Computed values

PBE run on Cs2NbSbW2O12 [C2/m] (remark: doubtful: it includes the strain energy of another functional's geometry) finished: alloy formation enthalpy from the Imma parent compounds CsSbWO6 and CsNbWO6 = -3.149 meV per atom